PBEsol on HSE06 geometries predicts that Hᵢ in gallium monoarsenide (GaAs) (charge 0, spin 1/2, about C3v symmetry, nucleus: As with 4 Ga at 2.43 to 2.45 Å, 4.58 Å from the atom with the most spin, mean of 3 alike) (remark: this charge is never the stable one) has a ⁷⁵As nuclear quadrupole coupling constant of -10.6 MHz and an integrated spin magnetization in the atom's Voronoi volume of 0.027 electrons. PBEsol on HSE06 geometries predicts that As on Si's site next to P on Si's site in alpha-quartz SiO2 (space group P3221) (charge +1, spin 1/2, about C1 symmetry, nucleus: As with 4 O at 1.72 to 2.01 Å, part of the defect and with the most spin) (remark: this charge is never the stable one) has a ⁷⁵As nuclear quadrupole coupling constant of -86.9 MHz and an integrated spin magnetization in the atom's Voronoi volume of 0.362 electrons.